Calculations on monoclinic zirconia with PBE0 yield a formation energy of -3.62 eV/atom. When it is measured, the formation enthalpy is -1100 kJ/mol, or -3.8 eV/atom (monoclinic, 298 K).

Calculations on Zn2PN3 (space group Cmc21) with optB86b-vdW yield a formation energy of -0.50 eV/atom.

With r²SCAN+rVV10, we obtain for PdTe5 (space group P2/m) a formation energy of -0.14 eV/atom.

Calculations on CdMgSe2 (space group P-4m2) with HSEsol yield a formation energy of -1.07 eV/atom.

With r²SCAN, we obtain for Pd5AgAs (space group P4/mmm) a formation energy of -0.25 eV/atom.

Calculations on Ge2Th3 (space group P4/mbm) with r²SCAN+rVV10 yield a formation energy of -0.76 eV/atom.

With r²SCAN+rVV10, we obtain for Ta3Te4 (space group P63/m) a formation energy of -0.35 eV/atom.

With r²SCAN, we obtain for Ho2Co3Ga5 (space group Ibam) a formation energy of -0.47 eV/atom.

Calculations on Hf3OZr (space group Cm) with r²SCAN yield a formation energy of -1.14 eV/atom.

With r²SCAN, we obtain for BaGa6Pd (space group P4/mmm) a formation energy of -0.50 eV/atom.

With r²SCAN, we obtain for La2Ni3 (space group Cmce) a formation energy of -0.27 eV/atom.

Calculations on HfO5Y2 (space group Cmcm) with HSE06+D3 yield a formation energy of -3.73 eV/atom.

With HSE, we obtain for AlCuSe4Sn (space group I-4) a formation energy of -0.63 eV/atom.

Calculations on Os3Ta2Y (space group P4/mmm) with r²SCAN yield a formation energy of -0.37 eV/atom.

Calculations on B3Li3O9Sb2 (space group P21/c) with r²SCANh yield a formation energy of -2.12 eV/atom.

Calculations on Al3InP4 (space group P-43m) with r²SCAN yield a formation energy of -0.64 eV/atom.

With r²SCAN, we obtain for CuGa8Sc2 (space group P4/mmm) a formation energy of -0.38 eV/atom.

With r²SCAN+D4, we obtain for Bi8Se3 (space group R-3m) a formation energy of -0.19 eV/atom.

Calculations on CrIS (space group Pmmn) with r²SCAN+rVV10 yield a formation energy of -0.86 eV/atom.

With r²SCAN, we obtain for Zr8ON2 (space group C2/m) a formation energy of -1.30 eV/atom.

Calculations on AlC2Nb4 (space group P63/mmc) with r²SCAN yield a formation energy of -0.54 eV/atom.

With r²SCAN+rVV10, we obtain for AgGeAs (space group C2) a formation energy of 0.16 eV/atom.

Calculations on Be4NaP3 (space group R-3m) with HSE yield a formation energy of -0.41 eV/atom.

Calculations on Hf2O6Ti (space group P42/mnm) with r²SCAN0 yield a formation energy of -3.67 eV/atom.

Calculations on CdRhSr (space group P21/c) with r²SCAN yield a formation energy of -0.34 eV/atom.

Calculations on CoNi2O8P2 (space group P21) with r²SCAN+U yield a formation energy of -2.01 eV/atom.

With r²SCAN+rVV10, we obtain for La2O9Si3 (space group P63/m) a formation energy of -3.38 eV/atom.

With r²SCAN+U, we obtain for NiO6Si2Zn (space group C2/c) a formation energy of -2.46 eV/atom.

Calculations on copper chromite (space group I41/amd) with r²SCANh yield a formation energy of -2.02 eV/atom. Experiment gives it a formation enthalpy of -1293.3 kJ/mol (tetragonal, 298 K).

With r²SCAN, we obtain for Ag2Li5Sr3 (space group P4/mbm) a formation energy of -0.10 eV/atom.

With r²SCAN, we obtain for Pd4Y (space group Imma) a formation energy of -0.67 eV/atom.

With r²SCAN+rVV10, we obtain for La2PbTe4 (space group I-42d) a formation energy of -1.46 eV/atom.